Calculated properties

## interstitial H near the interface of nitrided SiO2 on Si(110), 5.1 Å deep in the amorphous SiO2 measured from interface #2, number of bonds: 1 to O for charge +1 e, 1 to Si for charge -1 e
HISS results
remark: one site in one model; one charge is only metastable; its depth differs with its charge; the same calculation in HSE06 missed its lab check
defect level (+1/0) above EV of silicon: 1.89 eV

## a Si vacancy with added H near the interface of HfO2/SiO2 on Si(001), 3.0 Å into the Si from interface 1, the upper (001) face of Si against SiO2
TASK results
remark: one site in one model; one charge is only metastable; the same calculation in HSE06 missed its lab check
defect level (-1/-2) above EV of silicon: 1.29 eV